Calculated properties

C₇H₁₂ [P-1], (111) facet
functional: r²SCAN+rVV10
surface energy: 0.11 J/m2

Rh-Ir-Sn compound RhIr₂Sn₃ [Pnma]
functional: r²SCAN
volume: 19.2 Å³/atom

Y₂SbTe₄ [Cmcm]
functional: optB86b-vdW
density: 6.64 g/cm³
energy above competing phases: 20 meV/atom
states at Fermi level: 0.22 per eV per atom

nitrosonium hexafluorophosphate [R3]
functional: r²SCAN+rVV10
formation energy: -2.12 eV/atom

YTiSbO₆ [Pna2₁], temperature: 300
functional: r²SCAN
lattice thermal conductivity along c at 300 K by the Boltzmann equation in r2SCAN: 9.78 W/(m K)

TlYS₄ (thallium yttrium sulfide) [I4/mcm]
functional: G0W0 from r²SCAN, with spin-orbit coupling where it matters, at 300 K
density-of-states mass of the electrons by G0W0: 2.19 mₑ

ordered HgAs₁.₅P₀.₅ [P2₁]
functional: AMSET without the carriers' screening of phonons (r²SCAN's bands fitted to HSE06's, with spin-orbit coupling)
share of polar phonons in the pure crystal's scattering of holes at 600 K: 89 %
ratio of the best axis's peak power factor with holes at 600 K by AMSET to the worst axis's at that doping: 2.6
peak power factor with holes at 600 K by AMSET along the best axis: 26.2 μW/(cm K²)
conductivity with 10¹⁹ holes per cm³ at 600 K by AMSET: 23 S/cm
mobility with 10¹⁹ holes per cm³ at 600 K by AMSET: 14 cm²/(V s)

Nb-Ru-Sn compound NbRuSn [F-43m]
functional: r²SCAN
shear modulus: 29 GPa
Young's modulus: 82 GPa